Compound; Case; Functional; Remark; Result
pristine (010) facet of β-phase Ga₂O₃; "surface Ga atom (bonded to 3 O, and to C of the adsorbate; 0.1 Å above the adsorbate-free surface's top heavy atom) beside reacted GaMe3 (split into C2H6Ga (on O) and CH3 (on Ga)), 0.73 nm⁻² coverage"; HSE06 ΔSCF on r2SCAN+rVV10 geometries; "its lab check passed, but had no case like this; the surface is metastable, as it has a lower form; other products may be lower"; binding energy offset of the gallium 2p3/2 photoemission peak from the substrate's own peak -0.53 eV
clean GaN(101̄0) surface; "surface Ga atom (bonded to 3 N, and to C of the adsorbate; 0.2 Å above the adsorbate-free surface's top heavy atom) beside reacted AlMe2Cl (split into CH3AlCl (on Ga and N) and CH3 (on Ga)), 1.01 nm⁻² coverage"; r2SCAN ΔSCF on r2SCAN+rVV10 geometries; "its lab check passed, but had no case like this; other products may be lower"; "binding energy offset of the gallium 2p3/2 photoemission peak from the substrate's own peak 0.03 eV; initial-state component of the Ga 2p3/2 binding energy shift with respect to the substrate line -0.10 eV; final-state contribution to the Ga 2p3/2 core-level shift relative to the substrate peak 0.13 eV"
AlN(101̄0) with one NH₂ adsorbed at each top-layer Al site and one H at each top-layer N site; Ga atom (bonded to 3 C, and to N of the surface) of intact adsorbed GaMe3, 1.08 nm⁻² coverage; HSE06 ΔSCF on r2SCAN+rVV10 geometries; not checked against measurements; Ga 2p3/2 XPS chemical shift vs. Ga bonded to 3 C in gas-phase TMGa -2.94 eV
clean GaAs(110) surface; "surface Ga atom (bonded to 3 As, and to N of the adsorbate; 0.2 Å below the adsorbate-free surface's top heavy atom) beside intact adsorbed SiMe2(NMe2)2, 0.74 nm⁻² coverage"; PBEsol ΔSCF on r2SCAN+rVV10 geometries; its lab check passed, but had no case like this; binding energy offset of the gallium 2p3/2 photoemission peak from the substrate's own peak 0.08 eV